First-principles data

We ran SCAN on a sheet of 2H-MoSSe in P63mc (4 layers) (remark: doubtful) and found that its E_vac − EF is 6.07 eV.
When a slab model of the (101̄0) surface of YbZnPb (thickness ~8 Å, Li replacing the outermost Zn atoms) is calculated with TM, the E_vac − EF is 3.64 eV.
When a slab model of the (110) surface of Sc₃Ru₂Co (roughly 9 Å in thickness, a {110} face of the cubic parent, outermost cobalt substituted with nickel) is calculated with HSE, the E_vac − EF is 3.96 eV.
We ran GGA-PBEsol on the (101̄0) face of CoSn₈ in P6̄2m, hexagonal (film 20.8 angstroms in thickness) and found that its E_vac − EF is 4.27 eV.